Computed values

According to r2SCAN+rVV10, NpK2Br2Cl4 (space group C2/m) has a spontaneous magnetization of 0.12 T.

At the r²SCAN level, PtNbTi2N (space group P4/mmm) shows a spontaneous magnetization of 0.15 T and a spin polarization at EF of 29 %.

At the r2SCAN+U level, Cr3RbO5 (space group C2/m) shows a spontaneous magnetization of 0.33 T.

At the r2SCAN+U level, VO2 (space group I4/m) shows a spontaneous magnetization of 0.32 T.

At the r²SCAN level, RhNi6Fe3 (space group P2_1/m) shows a spontaneous magnetization of 1.47 T and a spin polarization at EF of -56 %.

According to r²SCAN, Pt3IrSr2As4 (space group P-4m2) has a spontaneous magnetization of 0.027 T and a spin polarization at EF of -5 %.

According to r²SCAN, PdNi2Co (space group R3m) has a spontaneous magnetization of 0.91 T and a spin polarization at EF of -67 %.

At the r²SCAN level, Rh2Sc6O (space group P2_1/c) shows a spontaneous magnetization of 0.063 T and a spin polarization at EF of -9 %.

At the r2SCAN+rVV10 level, ZrCeNaS4 (space group Imma) shows a spontaneous magnetization of 0.063 T and a spin polarization at EF of 79 %.

At the r2SCAN+rVV10 level, PaSe2I2 (space group C2/m) shows a spontaneous magnetization of 0.065 T.

According to r2SCAN+U+rVV10, CsMgVI6 (space group C2) has a spontaneous magnetization of 0.059 T.

At the r²SCAN level, Co15Fe2La2 (space group R-3m) shows a spontaneous magnetization of 1.41 T and a spin polarization at EF of -58 %.

According to r2SCAN+rVV10, Pu3AgTl4S8 (space group R-3m) has a spontaneous magnetization of 0.37 T and a spin polarization at EF of 100 %.

At the r²SCAN level, In2Eu (space group P6_3/mmc) shows a spontaneous magnetization of 0.97 T and a spin polarization at EF of 58 %.

According to r2SCAN+U, ZnMn3O13P3 (space group P2_1/m) has a spontaneous magnetization of 0.19 T.

At the r²SCAN level, Pt6FeY (space group P4/mmm) shows a spontaneous magnetization of 0.47 T and a spin polarization at EF of -4 %.